Computed values

derived from the RPA on formation and cohesion (on PBEsol's orbitals) gives CaCo2Ge2 (I4/mmm) a RPA formation energy per Ca atom of -2.20 eV.